Simulation summary

bare monoclinic-phase HfO2 (-111) substrate, N atom (bonded to 3 Si, and to Hf of the surface) of intact adsorbed trisilylamine, at a coverage of 0.76/nm² | r2SCAN+rVV10 (remark: at best metastable, as a reacted form is lower) | min. N-Si bond distance 1.77 Å | length of the longest nitrogen–silicon bond 1.88 Å | bond length between adsorbate N and surface Hf 2.43 Å | Δz above the uppermost heavy atom of the adsorbate-free surface 1.0 Å
bare β-Si3N4 (0001) surface, surface N atom (bonded to 3 Si, and to Si of the adsorbate; 1.5 Å below the adsorbate-free surface's top heavy atom) beside reacted Si2Cl6 (split into Cl4Si2 (on N and Si) and 2 × Cl (on Si)), at a coverage of 0.67/nm² | r2SCAN+rVV10 (remark: the surface is metastable, as it has a lower form; other products may be lower) | min. N-Si bond distance 1.80 Å | length of the longest nitrogen–silicon bond 1.82 Å | substrate–adsorbate bond distance d(N–Si) 1.94 Å